First-principles data

Task: estimate the GGA-PBEsol result for CsRuO3 (space group P2_1/c, #14) (remark: not the ground state).
Answer: lowest zone-centre optic mode frequency (negative when imaginary) 16.86 cm⁻¹

Q: What does BLYP give for RuCo3CuAl3 (space group P4mm, #99)?
A: The density of electronic states g(E) within roughly 0.2 eV on either side of the Fermi level is 0.643 states/eV per atom, the spin polarization near the Fermi level is -31.04 % and the maximum site-projected spin moment is 1.600 μ_B.